{"compound": "amorphous Al2O3 with 7.2 OH groups/nm²", "system": "C atom (bonded to H and 2 C, and to Al of the surface) of intact adsorbed MgCp2, areal coverage of 0.90 per square nanometer", "method": "r2SCAN+rVV10", "remark": "one small patch, and a learned potential made the glass; the surface is metastable, as it has a lower form; partly dissociated, with a bond stretched by over 18%; a bond of the surface opens", "interatomic distance between bonded C and H atoms [Å]": 1.09, "min. C-C bond distance [Å]": 1.45, "maximum bond distance r_max(C–C) [Å]": 1.46, "C–Al bond length to the surface [Å]": 2.08, "z coordinate relative to the highest non-hydrogen atom of the slab without adsorbate [Å]": 0.3}
{"compound": "clean monoclinic HfO2(001) slab", "system": "C atom (bonded to H and 2 C) of intact adsorbed acetylacetone (enol), areal coverage of 0.95 per square nanometer", "method": "r2SCAN+rVV10", "remark": "the surface is metastable, as it has a lower form; at best metastable, as a reacted form is lower; a bond of the surface opens", "interatomic distance between bonded C and H atoms [Å]": 1.08, "min. C-C bond distance [Å]": 1.34, "maximum bond distance r_max(C–C) [Å]": 1.49, "z coordinate relative to the highest non-hydrogen atom of the slab without adsorbate [Å]": 2.1}
{"compound": "dehydrated amorphous SiO2 with strained, exposed Si sites and 1.4 free OH/nm²", "system": "C atom (in C3H5O2; bonded to 3 H and C) of reacted EtCOOH (split into C3H5O2 (on Si) and H (on O)), areal coverage of 0.69 per square nanometer", "method": "r2SCAN+rVV10", "remark": "one small patch, and a learned potential made the glass; the surface is metastable, as it has a lower form; other products may be lower", "interatomic distance between bonded C and H atoms [Å]": 1.09, "C–C bond length [Å]": 1.53, "z coordinate relative to the highest non-hydrogen atom of the slab without adsorbate [Å]": 3.4}
{"compound": "uncovered (110) face of molybdenum", "system": "C atom (bonded to 3 H and C) of intact adsorbed EtOH, areal coverage of 0.89 per square nanometer", "method": "r2SCAN+rVV10", "interatomic distance between bonded C and H atoms [Å]": 1.09, "C–C bond length [Å]": 1.50, "z coordinate relative to the highest non-hydrogen atom of the slab without adsorbate [Å]": 3.9}
{"compound": "pristine TiN(100)", "system": "C atom (bonded to H and 2 N) of intact adsorbed imidazole, areal coverage of 0.86 per square nanometer", "method": "r2SCAN+rVV10", "interatomic distance between bonded C and H atoms [Å]": 1.08, "smallest bond length d(C–N) [Å]": 1.32, "longest C–N bond length [Å]": 1.35, "z coordinate relative to the highest non-hydrogen atom of the slab without adsorbate [Å]": 2.9}
{"compound": "bare Si(100) p(2×2) surface with tilted dimers", "system": "C atom (bonded to H and 2 C; one of 2 alike) of intact adsorbed benzene, areal coverage of 0.85 per square nanometer", "method": "r2SCAN+rVV10", "interatomic distance between bonded C and H atoms [Å]": 1.08, "min. C-C bond distance [Å]": 1.34, "maximum bond distance r_max(C–C) [Å]": 1.49, "z coordinate relative to the highest non-hydrogen atom of the slab without adsorbate [Å]": 2.4}
{"compound": "uncovered (111) face of iridium", "system": "C atom (bonded to H and 2 C, and to Ir of the surface) of intact adsorbed acetylacetone (enol), areal coverage of 0.98 per square nanometer", "method": "r2SCAN+rVV10", "interatomic distance between bonded C and H atoms [Å]": 1.09, "min. C-C bond distance [Å]": 1.44, "maximum bond distance r_max(C–C) [Å]": 1.49, "C–Ir bond length to the surface [Å]": 2.17, "z coordinate relative to the highest non-hydrogen atom of the slab without adsorbate [Å]": 2.2}
{"compound": "uncovered (0001) face of ruthenium", "system": "C atom (bonded to 3 H and C) of intact adsorbed butanal, areal coverage of 0.99 per square nanometer", "method": "r2SCAN+rVV10", "interatomic distance between bonded C and H atoms [Å]": 1.09, "C–C bond length [Å]": 1.52, "z coordinate relative to the highest non-hydrogen atom of the slab without adsorbate [Å]": 4.1}